Simulation summary

r2SCAN+rVV10 predicts that the reaction Se-Se + HCl → Se-Cl + H-Se of one molecule with one Se-Se bond in amorphous GeSe<sub>2</sub> network (at one 2.34 Å bond picked for a low transition state and for a low product, with the attacked Se bonded to 1 Se and 1 Ge, and the leaving Se to 1 Se and 1 Ge at an angle of 101° to the bond) (remark: a learned potential made the glass) has a calculated band gap at Γ of the host cell before the molecule is added of 1.25 eV and a calculated E<sub>g</sub>(Γ) of the cell in the reactant complex of 1.35 eV.
PBE0-D3(BJ) on r2SCAN+rVV10 geometries predicts that the reaction Zn-O + CH3OH → Zn-OCH3 + H-O of one molecule with one Zn-O bond in amorphous InGaZnO4 (at one 2.01 Å bond picked as typical, with the attacked Zn bonded to 4 O, and the leaving O to 2 Zn and 2 In at angles of 107°, 118° and 127° to the bond) (remark: a learned potential made the glass) has a calculated band gap at Γ of the host cell before the molecule is added of 3.42 eV.